First-principles data

compound	symmetry	case	theory	remark	result
AsBa2SbZn	P2_1/m	-	r2SCAN meta-GGA	-	formation energy -1.09 eV per atom
Y4CoGa3	Pmm2	neutral Ga vacancy (site 1 of 3), 32-atom cell	DFT (PBEsol)	-	DOS within ~0.4 eV of EF 0.957 states/eV per atom
SrNi4P2	P42/mnm	-	DFT (PBEsol)	-	elastic stiffness constant C33 234.2 GPa; elastic stiffness constant C44 101.8 GPa; ν_VRH 0.291; polycrystalline P-wave velocity 6.090 km/s; transverse sound velocity vt of the polycrystalline aggregate 3.304 km/s; ΘD (elastic) 464.5 K
Ga4Mg2Zn3	Fmmm	-	PET-OMAD-S (machine-learned potential)	-	formation energy -0.06 eV per atom
AlLa6Te2	P-62m	-	DFT (PBEsol)	-	DOS within ~0.2 eV of EF 1.241 states/eV per atom; arithmetic mean of the Voigt and Reuss shear moduli 19.27 GPa; VRH Young's modulus 51.39 GPa; elastic stiffness constant C11 75.92 GPa; elastic stiffness constant C12 40.88 GPa; elastic stiffness constant C13 40.95 GPa
Hf2S4Se2Ta	C2/m	nanosheet, 2 layers	r²SCAN+SOC	-	DOS within ~0.2 eV of EF 0.336 states/eV per atom
ordered CdS0.6Se0.4	C2	neutral V_Cd (site 3 of 3), 30-atom cell	r2SCAN meta-GGA	doubtful: the moment doesn't fit the electron count, so bands are partly filled on this k-mesh	net magnetic moment of the simulation cell (spin only) 1.763 μ_B; maximum atom-resolved spin moment 0.336 μ_B
ordered PdGa0.25Al0.75	R3	-	r2SCAN meta-GGA	-	DOS within ~0.4 eV of EF 0.261 states/eV per atom
Mo2S7Se3W3	Cm	-	optB88-vdW	-	formation energy -0.94 eV per atom
Ba4BiOTe	P2_1/m	-	rev-vdW-DF2	-	DOS within ~0.4 eV of EF 0.697 states/eV per atom
Co2AuSn4	R-3m	Ni substituting for Co, 1 in 8	r2SCAN meta-GGA	-	DOS within ~0.4 eV of EF 0.507 states/eV per atom
As3Ca3Mg6PSb2	P31m	-	DFT-LDA	-	electron effective mass 0.33 m₀
Al4MnPd3	P4/mmm	(110) facet, 4.2 Å film	r²SCAN+SOC	-	calculated band gap Eg 0.00 eV
Ca2N3P	Cmce	-	DFT (PBEsol)	-	formation energy -1.26 eV per atom
MgAgP	F-43m	-	r²SCAN0	-	calculated widest DOS gap near the Fermi level EF 1.736 eV; calculated gap between the highest occupied and lowest unoccupied levels 1.736 eV
InRh2Y3	P4/mmm	(110) facet, 9.5 Å film	DFT (PBEsol)	-	work function Φ 3.52 eV
Bi2O2Sr5	P4/mmm	Na_Sr (14-fold site), 1 in 20	r2SCAN meta-GGA	-	substitution energy E_sub 2.19 eV
MnAu5In	P4/mmm	-	r2SCAN meta-GGA	-	total magnetic moment per atom 0.67 Bohr magnetons per atom
FeNi6Pd2	C2/m	(010) facet, 7.1 Å film	DFT (PBEsol)	-	total magnetic moment per atom 0.87 Bohr magnetons per atom
Ge2O5Sr	P-1	-	r²SCAN50	-	calculated widest DOS gap near the Fermi level EF 8.453 eV; calculated gap between the highest occupied and lowest unoccupied levels 8.453 eV
BaSrCa4O6	C2/m	-	WC	doubtful: it includes the strain energy of another functional's geometry	formation energy -3.11 eV per atom
BaCaZn	-	(100)-oriented film, about 14 Å thick (on the ordered crystal's own axes), with Cd for the outermost Ca	r2SCAN meta-GGA	-	DOS within ~0.2 eV of EF 0.944 states/eV per atom
GeN4SiZr	I2_12_12_1	neutral V_N (4-fold site), 28-atom cell, from the pure elements	r²SCAN+D3(BJ)-ATM	-	E_form 3.11 eV
As2GaIn4Sb3	I-4m2	-	DFT-LDA	-	calculated gap between the highest occupied and lowest unoccupied levels 0.000 eV
C3Hf2Mo2Si	P3m1	-	DFT (PBEsol)	-	DOS within ~0.4 eV of EF 0.429 states/eV per atom
Mo9NiSi6	C2	neutral Si-on-Mo antisite (15-fold site), 32-atom cell, from the pure elements	r²SCAN+SOC	doubtful: it includes the strain energy of another functional's geometry	E_form 1.74 eV
SrSnS2	Pmn21	(100) surface, 4.1 Å film	WC	-	ionization energy 4.45 eV
In2SnTi5	I4/mmm	-	SevenNet-0 (machine-learned potential)	-	formation energy -0.28 eV per atom
Al5NbNi4	P4/mmm	-	DFT (PBEsol)	-	lowest optical phonon frequency at Γ (imaginary shown as negative) 90.94 cm-1
Ag2Pt3Ti	P2/m	-	r²SCAN+SOC	-	DOS within ~0.4 eV of EF 0.428 states/eV per atom
Ga5Mn2	P4/mbm	(100) facet, 13.0 Å film	r2SCAN meta-GGA	-	mean nearest-neighbour (NN) spacing 2.590 Å; z_max − z_min of the slab's atomic positions 12.55 Å; minimum nearest-neighbour distance 2.493 Å
Hf3Pd4	R-3	Mo_Hf, 1 in 12	DFT (PBEsol)	-	unit-cell edge length a 12.43 Å; unit-cell parameter c 5.494 Å; average distance from the impurity site to the 10 nearest atoms 2.827 Å; ΔV_atom/V_atom -1.223 %